Simulation summary

Q: What does r²SCAN give for the FePt$_{2}$Au (11-20) surface (space group #166) (5.5 Å thick layer)?
A: The average nearest-neighbour interatomic distance is 2.572 Å, the slab thickness between the outermost nuclei is 4.198 Å and the closest atom–atom distance is 2.488 Å.

Q: What does r²SCAN give for the (010) surface of TiPd (space group P21/m) (9.0 Å film)?
A: The average nearest-neighbour interatomic distance is 2.636 Å, the slab thickness between the outermost nuclei is 6.816 Å and the closest atom–atom distance is 2.601 Å.

Task: estimate the GGA-PBEsol result for the Ru$_{5}$Co$_{3}$ (11-20) surface (space group #156) (4.0 Å thick layer).
Answer: average nearest-neighbour interatomic distance 2.382 Å, slab thickness between the outermost nuclei 2.469 Å and closest atom–atom distance 2.270 Å

Task: estimate the r²SCAN result for the Rh$_{3}$Sn (111) surface (space group #221) (6.8 Å thick layer).
Answer: average nearest-neighbour interatomic distance 2.692 Å, slab thickness between the outermost nuclei 4.675 Å and closest atom–atom distance 2.673 Å

Q: What does r²SCAN give for the ScPd$_{4}$Ga$_{2}$Al (10-10) surface (space group #166) (3.8 Å thick layer)?
A: The average nearest-neighbour interatomic distance is 2.520 Å, the slab thickness between the outermost nuclei is 2.853 Å and the closest atom–atom distance is 2.382 Å.

Q: What does r²SCAN give for the (0001) surface of Pt8Ag (space group P-31m) (6.8 Å film)?
A: The average nearest-neighbour interatomic distance is 2.784 Å, the slab thickness between the outermost nuclei is 4.564 Å and the closest atom–atom distance is 2.780 Å.

Task: estimate the r²SCAN result for the CoAl$_{2}$Si$_{2}$ (010) surface (space group #12) (5.5 Å thick layer).
Answer: average nearest-neighbour interatomic distance 2.319 Å, slab thickness between the outermost nuclei 4.035 Å and closest atom–atom distance 2.222 Å

Q: What does r2SCAN+D3(BJ) give for a two-dimensional structure of Sn$_{3}$Ge$_{2}$S$_{5}$Se$_{5}$ (space group #8) (1L nanosheet)?
A: The average nearest-neighbour interatomic distance is 2.530 Å, the thickness between the outermost atoms is 3.158 Å, the cell length a is 3.658 Å and the cell parameter along the b axis is 31.52 Å.

Task: estimate the HSE result for the ScInN$_{2}$ (11-20) surface (space group #156) (5.3 Å thick layer).
Answer: average nearest-neighbour interatomic distance 2.047 Å, slab thickness between the outermost nuclei 3.672 Å and closest atom–atom distance 1.951 Å

Q: What does r²SCAN give for the BaRh$_{2}$In (11-20) surface (space group #166) (6.9 Å thick layer)?
A: The average nearest-neighbour interatomic distance is 2.657 Å, the slab thickness between the outermost nuclei is 5.057 Å and the closest atom–atom distance is 2.467 Å.

Task: estimate the GGA-PBEsol result for a (110) film of Ca2Pd3 (about 9 Å thick, with Sr for the outermost Ca).
Answer: average nearest-neighbour interatomic distance 2.716 Å, thickness between the outermost atoms 8.566 Å and distance from a substituted site to the nearest host atom in the film 2.863 Å

Q: What does r²SCAN give for the (110) surface of V2WRh (space group P4/mmm) (8.6 Å film)?
A: The average nearest-neighbour interatomic distance is 2.523 Å, the slab thickness between the outermost nuclei is 6.376 Å and the closest atom–atom distance is 2.453 Å.

Task: estimate the GGA-PBEsol result for the (111) surface of Fe3Ge (space group Pm-3m) (8.3 Å film).
Answer: average nearest-neighbour interatomic distance 2.497 Å, slab thickness between the outermost nuclei 6.651 Å and closest atom–atom distance 2.482 Å

Q: What does r²SCAN give for the PtNi$_{4}$CuAl$_{4}$ (010) surface (space group #38) (7.6 Å thick layer)?
A: The average nearest-neighbour interatomic distance is 2.470 Å, the slab thickness between the outermost nuclei is 6.044 Å and the closest atom–atom distance is 2.402 Å.

Task: estimate the HSE result for the Cd$_{3}$HgZnS$_{5}$ (11-20) surface (space group #160) (6.1 Å thick layer).
Answer: average nearest-neighbour interatomic distance 2.428 Å, slab thickness between the outermost nuclei 4.493 Å and closest atom–atom distance 2.262 Å

Q: What does r²SCAN give for the La$_{5}$Zn$_{4}$Al (101) surface (space group #123) (10.9 Å thick layer)?
A: The average nearest-neighbour interatomic distance is 3.151 Å, the slab thickness between the outermost nuclei is 9.885 Å and the closest atom–atom distance is 2.989 Å.